First-principles data

With DFT-PBEsol, we obtain for P atom adsorption on the (100) surface of cubic Cu (Fm-3m) (on unreconstructed stepped (9 -1 1) with 11.4 Å terraces and step edges parallel to [011], one P every 7.6 Å along the step direction) (remark: the same calculation in r2SCAN+rVV10 missed its lab check) a terrace-to-step segregation energy (lowest-energy site on each, positive for enrichment at steps) of 0.11 eV, a change in step energy per unit length on moving P from the terrace to the step of -14 meV/Å, a log10 of the step-to-terrace site occupancy ratio (most stable site of each, dilute Boltzmann estimate at 25 °C) of 1.9, a log10 of the step-to-terrace site occupancy ratio (most stable site of each, dilute Boltzmann estimate at 200 °C) of 1.2 and a log10 of the step-to-terrace site occupancy ratio (most stable site of each, dilute Boltzmann estimate at 400 °C) of 0.8.
Calculations on adsorbed atomic F on the (111) surface of Ir (Fm-3m) (unreconstructed, with the B step (close-packed, with a triangular microfacet), on the vicinal (332) surface with terraces 12.5 Å wide, one F per 8.1 Å of step) with r²SCAN+rVV10 on rescaled PBEsol geometries (remark: this method missed its lab check) yield a terrace-to-step segregation energy (lowest-energy site on each, positive for enrichment at steps) of 0.50 eV, a change in step energy per unit length on moving F from the terrace to the step of -62 meV/Å, a log10 of the step-to-terrace site occupancy ratio (most stable site of each, dilute Boltzmann estimate at 25 °C) of 8.5, a log10 of the step-to-terrace site occupancy ratio (most stable site of each, dilute Boltzmann estimate at 200 °C) of 5.4 and a log10 of the step-to-terrace site occupancy ratio (most stable site of each, dilute Boltzmann estimate at 400 °C) of 3.8.